DFT results

[r2SCAN] half-Heusler ScNiBi (110), spin polarization neglected: ionization energy = 3.79 eV